Calculated properties

TbAl4 [Imma], -2% isotropic strain within the (001) plane / GGA-PBEsol / longest distance from Al to its first shell of neighbours: 3.125 Å / strain normal to the (001) plane: 1.154 %
GaAlAs2 [Cm], +2% biaxial strain in the (001) plane / r²SCAN / longest distance from Al to its first shell of neighbours: 2.490 Å / strain normal to the (001) plane: -1.441 %
GaAl2Sb3 [Imm2], ε_[010] = +1.5%, uniaxial / GGA-PBEsol / longest distance from Al to its first shell of neighbours: 2.684 Å / mean transverse strain: -0.386 %
InAl3P2As2 [Pm], +1.6% isotropic strain within the (001) plane / GGA-PBE / longest distance from Al to its first shell of neighbours: 2.496 Å / strain normal to the (001) plane: -0.806 %